| Formula | Symmetry | System | Functional | Remark | Result |
|---|---|---|---|---|---|
| AlIn2NP2(100) surface | Imm2, orthorhombic | 9.4 Å thick layer | HSEsol | - | calculated E_g (direct) 1.436 eV |
| Ga2RuSc6 | P-62m, hexagonal | - | PET-OMat-S (machine-learned potential) | - | Hill-averaged shear modulus G_H 30.51 GPa; modulus of elasticity (Hill average) 79.76 GPa; elastic modulus C11 104.5 GPa; elastic modulus C12 47.44 GPa; elastic modulus C13 56.97 GPa; elastic modulus C33 88.69 GPa |
| AgLaO(100) surface | P4/nmm, tetragonal | 8.0 Å thick layer | r²SCAN | - | IP 2.66 eV |
| ZnAuY2 | P4/mmm, tetragonal | - | GGA-PBEsol | - | density of states N(E) averaged over approximately E_F ± 0.4 eV 0.732 states/eV per atom |
| IrSc2Mg(110) surface | P4/mmm, tetragonal | 17.6 Å thick layer | HSE | doubtful | density of states N(E) averaged over approximately E_F ± 0.2 eV 0.450 states/eV per atom |
| Sc2Se3 | R-3m | - | r2SCAN+D3(BJ) | - | conduction-band effective mass 0.63 m₀ |
| ScRh4 | I4/m | (110) surface, 12.9 Å film | r²SCAN | - | E_surf 2.66 J m-2 |
| InSc2YN4 | C2/m, monoclinic | neutral nitrogen monovacancy (V_N) (next to 1 In, 3 Sc and 2 Y), 32 atoms per supercell, pure elements as reference | r²SCAN | - | formation energy E_f 3.32 eV |
| ordered CrSn0.5Si1.5 | C2, monoclinic | - | PET-OMat-S (machine-learned potential) | - | formation energy 0.09 eV atom⁻¹ |
| ordered GaP0.6As0.4 | Imm2, orthorhombic | neutral gallium monovacancy (V_Ga) (next to 3 As and 1 P), supercell of 50 atoms | GGA-PBEsol | doubtful | net spin magnetic moment per cell 0.500 Bohr magnetons; largest atomic spin magnetic moment 0.114 Bohr magnetons |
| ordered In0.5Ga0.5Se0.5Te0.5 | - | atomically thin sheet | WC | doubtful | conduction band minimum below the vacuum level 4.37 eV |
| MnCoCaGe2(100) surface | I-4m2, tetragonal | 5.9 Å thick layer | PET-OMat-S (machine-learned potential) | - | E_surf 1.28 J m-2 |
| ordered W0.75Mo0.25Ge0.25Si1.75 | Imm2, orthorhombic | neutral tungsten-on-silicon antisite defect (W_Si) (site 1 of 5), 36 atoms per supercell, pure elements as reference | r²SCAN | - | formation energy E_f 3.99 eV |
| HfB2 | P-3m1, trigonal | aluminum-on-boron substitution (Al_B), on 1 of 36 sublattice sites | GGA-PBEsol | - | energy of substitution 3.86 eV |
| Sr2AlNbO6 | I4/m | neutral Al vacancy, 40-atom cell | GGA-PBEsol | doubtful: the moment doesn't fit the electron count, so bands are partly filled on this k-mesh | net spin magnetic moment per cell 1.754 Bohr magnetons; largest atomic spin magnetic moment 0.309 Bohr magnetons |
| ordered Ir2Te0.75S2.25 | P1, triclinic | - | GGA-PBEsol | - | mean Te–neighbor distance (4 nearest neighbors) 2.550 Å |
| Al6Rh3Co2Ru | Pmm2, orthorhombic | - | MACE-MPA-0 (machine-learned potential) | - | bulk modulus 197 GPa |
| CoScC2(100) surface | P4/nmm, tetragonal | 5.0 Å thick layer | r²SCAN | - | E_vac − E_F 3.97 eV |
| GaAgLa4 | P4/mcc, tetragonal | neutral gallium-on-lanthanum antisite defect (Ga_La), 24 atoms per supercell, pure elements as reference | OFR2 | doubtful: it includes the strain energy of another functional's geometry | formation energy E_f -0.07 eV |
| ordered WS1.5Te0.5 | - | tantalum-on-tungsten substitution (Ta_W) (next to 5 S and 1 Te) in a sheet, on 1 of 12 sublattice sites | r2SCAN+rVV10 | - | energy of substitution -0.76 eV |
| Ti6O | C2/m, monoclinic | phosphorus-on-oxygen substitution (P_O), on 1 of 4 sublattice sites | MACE-MPA-0 (machine-learned potential) | - | energy of substitution 4.45 eV |
| Ti4CN3(010) surface | P2/c, monoclinic | 12.0 Å thick layer | PBEsol+DMFT | - | max. long-lived d moment (PM state) 0.133 Bohr magnetons; largest instantaneous d-electron local moment 1.476 Bohr magnetons; mass enhancement factor 1.161 |
| IrY2Ge | P2_1/m, monoclinic | - | PET-OMAD-S (machine-learned potential) | - | V/N 21.7 Å³/atom |
| TlAuS2(100) surface | P4/mbm, tetragonal | 11.1 Å thick layer | HISS+SOC | - | IP 5.93 eV |